SiC in F-43m, intrinsic stacking fault on (111), under 3% compressive strain along the plane's normal, counting the work against that constant stress, repeated every 49 Å by HSE06 on r2SCAN geometries (remark: not checked against measurements; a shift away from the gap comes only from the repetition; not converged with the faults' spacing) → calculated band-gap shrinkage 0.007 eV, valence band edge shift with respect to the perfect crystal 0.021 eV, E_CBM − E_CBM(perfect crystal) 0.014 eV
aluminium arsenide (AlAs) in F-43m, four-layer ABAB-stacked (hexagonal) inclusion on (111), both faces combined, in a supercell with a 53 Å repeat by r²SCAN (remark: not checked against measurements; a shift away from the gap comes only from the repetition) → calculated band-gap shrinkage 0.012 eV, valence band edge shift with respect to the perfect crystal 0.050 eV, E_CBM − E_CBM(perfect crystal) 0.038 eV
gallium(III) arsenide (GaAs) in F-43m, (110) antiphase boundary, after a lateral shift from the ideal structure, 2% in-plane biaxial compressive strain, fault spacing 30 Å by r²SCAN (remark: not checked against measurements) → calculated band-gap shrinkage 0.288 eV, valence band edge shift with respect to the perfect crystal 0.127 eV, E_CBM − E_CBM(perfect crystal) -0.161 eV
indium(III) arsenide (InAs) in F-43m, CTB on (111), rotation twin, 2% biaxial tensile strain in the plane, repeat distance 35 Å by TASK on r2SCAN geometries (remark: not checked against measurements; a shift away from the gap comes only from the repetition) → calculated band-gap shrinkage -0.001 eV, valence band edge shift with respect to the perfect crystal 0.005 eV, E_CBM − E_CBM(perfect crystal) 0.006 eV
cadmium(II) sulfide (CdS) in P6_3mc, IDB* configuration of the (10-10) inversion domain boundary, periodic images 29 Å apart by HSE06 on r2SCAN geometries (remark: not checked against measurements; a shift away from the gap comes only from the repetition) → calculated band-gap shrinkage -0.010 eV, valence band edge shift with respect to the perfect crystal 0.008 eV, E_CBM − E_CBM(perfect crystal) 0.018 eV
beryllia (BeO) in P6_3mc, IDB* configuration of the (10-10) inversion domain boundary, ε_zz = −3% (z ∥ plane normal), enthalpy at the corresponding fixed σ_zz, repeat distance 30 Å by HSE06 on r2SCAN geometries (remark: not checked against measurements; a shift away from the gap comes only from the repetition) → calculated band-gap shrinkage -0.001 eV, valence band edge shift with respect to the perfect crystal -0.006 eV, E_CBM − E_CBM(perfect crystal) -0.005 eV
aluminium nitride (AlN) in P6_3mc, I_1 stacking fault on (0001), periodic images 47 Å apart by r²SCAN (remark: not checked against measurements) → calculated band-gap shrinkage 0.051 eV, valence band edge shift with respect to the perfect crystal 0.012 eV, E_CBM − E_CBM(perfect crystal) -0.039 eV
elemental silicon (Si) in Fd-3m, CTB on (111), periodic images 34 Å apart by HSE06 on r2SCAN geometries (remark: not checked against measurements; a shift away from the gap comes only from the repetition) → calculated band-gap shrinkage -0.013 eV, valence band edge shift with respect to the perfect crystal 0.028 eV, E_CBM − E_CBM(perfect crystal) 0.041 eV
zinc telluride (ZnTe) in F-43m, (110) antiphase boundary, offset in-plane from the ideal structure, fixed normal stress giving 3% compression along the normal, incl. work against it, fault separation d = 30 Å by HSE06 on r2SCAN geometries (remark: not checked against measurements) → calculated band-gap shrinkage 1.035 eV, valence band edge shift with respect to the perfect crystal 0.566 eV, E_CBM − E_CBM(perfect crystal) -0.469 eV, calculated energy gap E_g of the pristine crystal (no fault) 2.243 eV
BeSe in F-43m, inclusion of four hexagonally stacked layers on (111), both faces together, repeated every 57 Å by HSE06 on r2SCAN geometries (remark: not checked against measurements; a shift away from the gap comes only from the repetition) → calculated band-gap shrinkage 0.003 eV, valence band edge shift with respect to the perfect crystal 0.041 eV, E_CBM − E_CBM(perfect crystal) 0.038 eV
gallium(III) phosphide (GaP) in P6_3mc, extrinsic stacking fault (ESF) on (0001), periodic images 54 Å apart by r²SCAN (remark: not checked against measurements; a shift away from the gap comes only from the repetition) → calculated band-gap shrinkage -0.016 eV, valence band edge shift with respect to the perfect crystal -0.009 eV, E_CBM − E_CBM(perfect crystal) 0.007 eV
germanium (Ge) in Fd-3m, intrinsic-type stacking fault on the (111) plane, periodic images 46 Å apart by TASK on r2SCAN geometries (remark: not checked against measurements) → calculated band-gap shrinkage 0.120 eV, valence band edge shift with respect to the perfect crystal 0.039 eV, E_CBM − E_CBM(perfect crystal) -0.081 eV